rev-vdW-DF2 gives CH2CH adsorbate on Al-terminated γ-TiAl (110) (remark: this method missed its lab check) a formation energy referenced to gas-phase CH4 and H2 of 1.89 eV.
r2SCAN+rVV10//rev-vdW-DF2 predicts that Ru(10-15)-adsorbed Ru(CH3C(CH2)C(CH2)CH2)(CO)3 (remark: the same calculation in rev-vdW-DF2 missed its lab check; some starts fell apart, so it may be short-lived) has a ΔE_form (ref. Ru(s), CH4(g), H2O(g), H2(g)) of 7.53 eV.
r²SCAN predicts that O at an interstitial site in amorphous In-Ga-Zn oxide (In:Ga:Zn = 2:1:2 at. ratio) (at a site where it rests at charge 0 as a peroxide ion, with O bonded to Zn at 1.99 Å, Zn at 2.05 Å, and O bonded to Ga at 2.10 Å, In at 2.24 Å, Zn at 2.25 Å, Fermi level at the conduction band minimum, against ½O2) (remark: a learned potential made the glass; not checked against measurements, and a related check on crystals missed; a single hole may be bound too weakly; one site in one model) has a formation energy at charge -1 of 0.14 eV.
r²SCAN predicts that a Si vacancy defect near the (001) Si/Si4O5N2 interface (0.6 Å into the Si from interface 2, at a site bonded to 2 O + 2 Si, Fermi level at the VBM of Si, against Si) (remark: one site in one model; includes a wider rearrangement of the stack; the carrier is trapped on other atoms nearby; a charge may be bound only by the small cell; not checked against measurements) has a formation energy of the defect with charge q = +1 of 3.67 eV.
RPBE//rev-vdW-DF2 gives CH2CHCHCHCHCH/Cu(111) (remark: the same calculation in rev-vdW-DF2 missed its lab check) a formation energy referenced to gas-phase CH4 and H2 of 9.12 eV.
HISS predicts that an O vacancy close to the interface of polar 4H-SiC surfaces with nitrided SiO2 (1.5 Å into the amorphous SiO2 from interface 2, the C face, (000-1), of 4H-SiC against nitrided SiO2, at a site bonded to 2 Si, Fermi level at the VBM of 4H-SiC, against O2 molecules) (remark: one site in one model; not checked against measurements) has a formation energy of the defect with charge q = +2 of 4.33 eV, a formation energy of the defect with charge q = +1 of 5.38 eV and a formation energy of the defect with charge q = 0 of 6.09 eV.
HSE gives (N2)_i in low-density a-InGaZnO4 (ρ = 4.75 g cm⁻³) (at a site beside a void where it rests at charge 0 as an N2 molecule, with N bonded to no metal, and N bonded to Zn at 2.30 Å, Fermi level at the conduction band minimum, against N2 gas) (remark: a learned potential made the glass; not checked against measurements; without dispersion; one site in one model) a formation energy at charge 0 of -0.14 eV.
r²SCAN predicts that an O vacancy near the interface of amorphous ZrO2 on amorphous Al2O3 (0.6 Å into the amorphous ZrO2 from interface 2, at a site bonded to 1 Al + 3 Zr, Fermi level at the VBM of amorphous ZrO2, against O2 molecules) (remark: one site in one model; a nearby site is lower; a lower state of another sort isn't counted; a lower structure may be missing; not checked against measurements) has a formation energy of the defect with charge q = +2 of 0.72 eV.
r2SCAN+rVV10//rev-vdW-DF2 predicts that Ir(CH2CHCH2)2/Ir(111) (remark: the same calculation in rev-vdW-DF2 missed its lab check) has a formation energy referenced to solid Ir and gas-phase CH4 and H2 of 4.92 eV.
rev-vdW-DF2 predicts that Ti(CH2)(CH3) adsorbed on Si-terminated C49-TiSi2(021) (axes a < c < b) (remark: this method missed its lab check) has a formation energy referenced to solid Ti and gas-phase CH4 and H2 of 0.19 eV.
optB88-vdW//rev-vdW-DF2 predicts that CCCC adsorbed on Si-terminated TaSi2(10-12) (remark: the same calculation in rev-vdW-DF2 missed its lab check) has a formation energy referenced to gas-phase CH4 and H2 of 5.57 eV.
HSE06 (relaxed in HSE06) gives interstitial H in amorphous In-Ga oxide (In:Ga = 3:1) (mean over sites, Fermi level at the conduction band minimum, against ½H2) (remark: a learned potential made the glass; not checked against measurements; some of its traps are shallow in r2SCAN, and may ionise in a larger cell) a formation energy at charge -1 of 0.94 eV and a formation energy E_f of the -1 charge state (-1 state restricted to the hydride) of 1.52 eV.